DFT results

ordered Mg0.5Zn0.5O (P3m1), uniaxially strained by +0.75% along [0001] by PET-OMat-S (machine-learned potential) → strain energy 0.262 meV/atom, uniaxial stress (tension positive) 0.936 GPa